Calculated properties

We ran PET-OMat-S (machine-learned potential) on Au6Ag2Zn3 (C2/m) and found that its softest optical mode frequency at q = 0 (negative if unstable) is 34.11 cm^-1. We ran DFT-HSE06 on the (010) face of CuInS₂ (copper indium sulfide) (Pnma, #62) (film thickness 9.5 Å) and found that its surface formation energy is 0.4 J m⁻². We ran HISS+SOC on a thin film exposing the (001) face of Sc₂GaSn₃ (approximately 8 Å thick, indexed in the ordered unit cell, with Al on the outermost Sn sites) and found that its electron work function is 3.6 eV. We ran DFT (LDA) on Pb4SeTe3 (P-1) (remark: doubtful) and found that its harmonic average of the effective mass of holes over crystal directions is 0.077 m_e. When the point defect Zn_Cu in CaCu₂Si (P6₃/mmc, #194) (1 out of 16) is calculated with DFT-HSE06, the substitution energy is 0.2 eV. We ran DFT-r2SCAN on MgLuAlO4 (R3m) and found that its CBM effective mass is 0.39 m_e. We ran MS-B86bl on Pt2Sn3 (P63/mmc) and found that its average DOS within approximately ±0.4 eV of the Fermi level is 0.319 states/eV per atom. We ran DFT-HSE06 on the point defect Ir_Si in Si₂CN₄ (Aea2, #41) (doped with 25% iridium) and found that its calculated width of the largest electronic gap close to EF is 2.007 eV, its calculated E_gap (HOMO-LUMO) is 1.248 eV, its net magnetic moment of the simulation cell (spin only) is 1 μB and its maximum spin magnetic moment on a single atom is 0.432 μB.